Calculated properties

We ran r2SCAN+rVV10 on the point defect Fe_W in orthorhombic tungsten diphosphide (1 out of 12) and found that its mean density of states in a window of roughly ±0.4 eV centred on EF is 0.187 states/eV per atom, its DOS spin polarization near EF is 13.84 %, its M_tot per cell is 1.795 μB and its highest spin moment of any atom is 2.049 μB.
When the point defect Sc_Ti (next to 1 Ge, 6 Ni and 4 Si) in Ti4Ni4GeSi3 [Pm] (12.5% Sc substitution) is calculated with GGA-PBEsol, the mean density of states in a window of roughly ±0.4 eV centred on EF is 0.594 states/eV per atom.
When SrMo3W3S8 [P1] is calculated with mBEEF (remark: doubtful: the cells may differ in a second way, such as a distortion that only some of them made, so their differences needn't come from the stated change), the mean density of states in a window of roughly ±0.4 eV centred on EF is 0.400 states/eV per atom.
When a neutral Ge vacancy (site 1 of 3) in Ge5Te6 [C2/m] (33-atom cell) is calculated with HISS, the mean density of states in a window of roughly ±0.4 eV centred on EF is 0.452 states/eV per atom.
We ran r²SCAN on Se substituting for P in PdP3 [Im-3] (1 in 24) and found that its mean density of states in a window of roughly ±0.4 eV centred on EF is 0.373 states/eV per atom.
We ran DFT-LDA on P substituting for Se in Sc4SeTe5 [C2/m] (1 in 4) and found that its mean density of states in a window of roughly ±0.4 eV centred on EF is 0.281 states/eV per atom.
When V10MnCuSi4 [I-42m] is calculated with r²SCAN (remark: doubtful: the average over energy may be far from the value at the Fermi level itself, and can even change the other way), the mean density of states in a window of roughly ±0.4 eV centred on EF is 0.682 states/eV per atom.
We ran optB88-vdW on the neutral point defect Ru_Ir (14-fold site) in RuIr2NiAl4 [P4mm] (32-atom supercell) and found that its mean density of states in a window of roughly ±0.4 eV centred on EF is 0.262 states/eV per atom.
When the point defect Ga_Ag (site 2 of 2) in 4H-elemental silver (6.25% Ga substitution) is calculated with HSE, the mean density of states in a window of roughly ±0.4 eV centred on EF is 0.281 states/eV per atom.
When C substituting for B in BaSrPt8B2 [P6/mmm] (1 in 6) is calculated with GGA-PBEsol, the mean density of states in a window of roughly ±0.4 eV centred on EF is 0.490 states/eV per atom.
We ran r²SCAN on Rh8LiSn15 [Imm2] and found that its mean density of states in a window of roughly ±0.4 eV centred on EF is 0.390 states/eV per atom.
When Se substituting for P (next to 3 Hf and 3 Zr) in HfZr3Sb2P2 [P3m1] (1 in 8) is calculated with rev-vdW-DF2, the mean density of states in a window of roughly ±0.4 eV centred on EF is 0.286 states/eV per atom.